First-principles data

Task: estimate the PET-MAD-S 1.6 (machine-learned potential) result for ordered In0.5Ga0.5Te (R-3m, rhombohedral).
Answer: formation energy -0.32 eV per atom

Task: estimate the DFT-r2SCAN result for BaCdAu2Zn (F222).
Answer: formation energy -0.53 eV per atom

Q: What does PET-OMat-S (machine-learned potential) give for GdSc3In2N6 (P3m1, trigonal)?
A: The formation energy is -1.14 eV per atom.

Task: estimate the r2SCAN+rVV10 result for Zr2S3Te (P3m1).
Answer: formation energy -1.66 eV per atom

Q: What does DFT (LDA) give for Ru2C (Pnnm, orthorhombic)?
A: The formation energy is 0.30 eV per atom.

Q: What does DFT-r2SCAN give for ordered KBa0.5Sr0.5I3 (R3, rhombohedral)?
A: The formation energy is -2.02 eV per atom.

Q: What does DFT-HSE06 give for LaIrZn (P-6m2, hexagonal)?
A: The formation energy is -0.58 eV per atom.

Q: What does r2SCAN+rVV10 give for Zr6InGa2N3 (C2/m)?
A: The formation energy is -1.26 eV per atom.

Task: estimate the PBEsol+SOC result for Na2ZrAs2 (P-3m1, trigonal).
Answer: formation energy -0.59 eV per atom

Q: What does optB88-vdW give for SrSn2 (Pnma, orthorhombic) (remark: doubtful: it includes the strain energy of another functional's geometry)?
A: The formation energy is -0.45 eV per atom.

Task: estimate the PET-OMAD-S (machine-learned potential) result for TaAgInSn (Pmmm, orthorhombic).
Answer: formation energy 0.18 eV per atom

Task: estimate the MACE-MPA-0 (machine-learned potential) result for ordered K0.5Na0.5TlO (Cm, monoclinic).
Answer: formation energy -1.05 eV per atom

Q: What does DFT-r2SCAN give for Pb4Cd2Se5Te (P-3m1)?
A: The formation energy is -0.63 eV per atom.

Task: estimate the MACE-MPA-0 (machine-learned potential) result for KInRuH6 (P312, trigonal).
Answer: formation energy -0.18 eV per atom

Q: What does r2SCAN+rVV10 give for BaCuSn3 (I4mm, tetragonal)?
A: The formation energy is -0.46 eV per atom.

Task: estimate the MACE-MPA-0 (machine-learned potential) result for RuNi2Ga3 (P4/mmm, tetragonal).
Answer: formation energy -0.37 eV per atom

As measured, LiHS (phase not stated) has a formation enthalpy of -0.869 eV/atom (298 K).
Task: estimate the PET-OMAD-S (machine-learned potential) result for LiHS (Ama2, orthorhombic).
Answer: formation energy -0.79 eV per atom

Q: What does rSCAN give for Zr3Pd (Pm-3n, cubic)?
A: The formation energy is -0.32 eV per atom.

Task: estimate the MACE-MPA-0 (machine-learned potential) result for PbSn3Te3Se (Amm2, orthorhombic).
Answer: formation energy -0.36 eV per atom

Q: What does optB86b-vdW give for HfNbMoN3 (P312, trigonal)?
A: The formation energy is -1.17 eV per atom.

Task: estimate the DFT (LDA) result for Na3TeO3F3 (R3, rhombohedral) (remark: doubtful: it includes the strain energy of another functional's geometry).
Answer: formation energy -2.18 eV per atom

Task: estimate the DFT-PBEsol result for RbCsS (P4/nmm, tetragonal).
Answer: formation energy -0.97 eV per atom

Q: What does DFT-r2SCAN give for TlScCdF6 (P312)?
A: The formation energy is -3.12 eV per atom.

Q: What does DFT-PBEsol give for Zr2NS (P63/mmc, hexagonal)?
A: The formation energy is -1.82 eV per atom.